{"compound": "clean Ru(0001)", "system": "C atom (bonded to 3 H and N; one of 3 alike) of intact adsorbed NMe3, surface coverage 0.99 nm⁻²", "method": "RPBE ΔSCF on r²SCAN+rVV10 geometries", "remark": "its lab check passed, but had no case like this", "BE(C 1s) relative to the Fermi edge with single-line experimental calibration [eV]": 285.49}